Computed values

With r2SCAN+rVV10, we obtain for a (001)-oriented surface of SrGeF₆ (strontium hexafluorogermanate) in Fm3̄m (12.6 Å slab) a conduction band minimum below the vacuum level of 2.37 eV.

With HSE06, we obtain for Cu₂CdSiS₄(100) in I4̄2m (5.4 Å slab) a conduction band minimum below the vacuum level of 4.43 eV.

Calculations on a (0001)-oriented surface of Lu₂O₃ (lutetia) in R3̄c (9.8 Å slab) with PBEsol yield a conduction band minimum below the vacuum level of 1.33 eV. In experiments on Lu2O3 (Ia-3), the electron affinity is 2 eV.

Calculations on the (010) surface of Ag2GeSSe2 in Cmc21 (7.1 Å film) with r2SCAN yield a conduction band minimum below the vacuum level of 4.35 eV.

With TM, we obtain for Cd₂OTe(110) in I4̄2d (4.1 Å slab) a conduction band minimum below the vacuum level of 3.75 eV.

Calculations on LiBaP(112̄0) in P6₃/mmc (6.7 Å slab) with vdW-DF3-opt2 yield a conduction band minimum below the vacuum level of 3.10 eV.

With r2SCAN, we obtain for Tl₂Cu₂ZrS₄(010) in C2/m (3.7 Å slab) a conduction band minimum below the vacuum level of 4.20 eV.

With TM, we obtain for antifluorite rubidium monoxide(110) in Fm3̄m (4.7 Å slab) a conduction band minimum below the vacuum level of 1.35 eV.

Calculations on RbLi₂YCl₆(112̄0) in R3̄ (13.0 Å slab) with PBEsol yield a conduction band minimum below the vacuum level of 2.66 eV.

Calculations on the (010) surface of In3Al2P4As in Imm2 (4.1 Å film) with r2SCAN yield a conduction band minimum below the vacuum level of 3.60 eV.

Calculations on MoGeO₄(110) in I4₁md (4.5 Å slab) with PBEsol yield a conduction band minimum below the vacuum level of 4.76 eV.

Calculations on the (100) surface of TlHBr2 in I4/mcm (14.7 Å film) with TASK yield a conduction band minimum below the vacuum level of 1.90 eV.